First-principles data

r2SCAN meta-GGA run on A15 Zr3Sn (space group Pm-3n), (111) surface finished: surface energy σ = 1.60 J m⁻²